Simulation summary

Within r²SCAN+U+rVV10, CoC8O4F4·4H2O in P-1 is found to have a depth of the other spin channel's band edge below the valence band maximum of 0.14 eV and an opposite-spin CBM relative to the overall CBM of 0.00 eV.
Within r²SCAN+rVV10, C36H30Br2MnO2P2 in No. 1 is found to have a depth of the other spin channel's band edge below the valence band maximum of 0.97 eV and an opposite-spin CBM relative to the overall CBM of 0.02 eV.